First-principles data

HSE06 ΔSCF on r2SCAN geometries run on amorphous ternary oxide containing indium and zinc in a mole ratio of 5 to 1, In atom (with a share of the trapped electrons; neighbours O at 2.17, 2.24, 2.25 and 2.26 Å; nearest metal In at 2.86 Å; 1.8 Å from the defect) at an O vacancy with one H 2.1 Å away (charge -1; as H on metal; the missing O was bonded to 3 In; the metals nearest to the vacant site are In at 1.7 Å, In at 1.8 Å, In at 2.2 Å, In at 3.6 Å and In at 3.9 Å) (remark: not checked against measurements; a learned potential made the glass; the structure isn't a minimum in HSE06; metals trap two of the electrons, and in HSE06 such forms are almost never as stable as charge +1; without the cell's charged background, about 0.2 eV higher per unit of positive charge) finished: In 3d binding energy relative to the average for indium in the defect-free film = 0.03 eV
transition-state theory with Eckart tunneling on PW6B95-D3(BJ)//ωB97X-D3(BJ) run on the gas-phase protolysis MoO2F2 + HN(CH3)2 → MoO2(N(CH3)2)F + HF (remark: the same calculation in ωB97M-V missed its lab check on rates) finished: log₁₀ of the second-order rate constant (cm³ molecule⁻¹ s⁻¹) in the infinite-pressure limit at 100 °C = -18.8, log₁₀ of the second-order rate constant (cm³ molecule⁻¹ s⁻¹) in the infinite-pressure limit at 200 °C = -17.9, log₁₀ of the second-order rate constant (cm³ molecule⁻¹ s⁻¹) in the infinite-pressure limit at 300 °C = -17.3, log₁₀ of the second-order rate constant (cm³ molecule⁻¹ s⁻¹) in the infinite-pressure limit at 400 °C = -16.8
PBEsol + Landauer transport run on fcc Rh Σ9 (114)[11̄0] symmetrical tilt grain boundary containing H, interstitial segregant, 3.26 atoms/nm² of boundary (remark: the same calculation in r2SCAN missed its lab check on pure metals' clean boundaries; may not be converged; the boundary changed form in its last relaxation) finished: added area-specific resistance vs. the undoped boundary = 0.032 fΩ m², specific resistance = 0.450 fΩ m², electron reflection coefficient R (mean) = 51.5 %, ballistic Landauer conductance per unit area = 1.143 ×10¹⁵ S/m²
HSE06 run on monoclinic ZrO2 in P21/c, Ca on Zr's site next to F on O's site, charge 0, spin 1/2, on the O site with 3 Zr at a mean 2.09 Å, about C1 symmetry, nucleus: Zr with 7 O at 1.99 to 2.35 Å, 2.14 Å from the atom with the most spin (remark: this charge is never the stable one) finished: ⁹¹Zr nuclear quadrupole coupling constant (NQCC) = -41.0 MHz, nuclear quadrupole coupling asymmetry η = 0.11, net spin within the atom's Voronoi cell = -0.013 electrons, s contribution to the site's PAW-sphere spin magnetisation = -0.003 electrons, d contribution to the site's PAW-sphere spin magnetisation = -0.011 electrons